Simulation summary

[r2SCAN on HSE06 geometries] β-gallium(III) oxide, pair made of Ti at the Ga position and Li at the Ga position (Ti_Ga–Li_Ga), charge 0, spin 1/2, on the Ga site with 4 O at a mean 1.84 Å and the Ga site with 6 O at a mean 2.00 Å, about C1 symmetry, nucleus: Li with 4 O at 1.84 to 1.95 Å, part of the defect, 1.95 Å from the atom with the most spin: a_iso(⁷Li) = -2.62 MHz, ⁷Li dipolar hyperfine coupling T (A∥ = a_iso + 2T) = 2.54 MHz, e²qQ/h for ⁷Li = -0.15 MHz, spin-up minus spin-down electron count in the atom's Voronoi cell = -0.004 electrons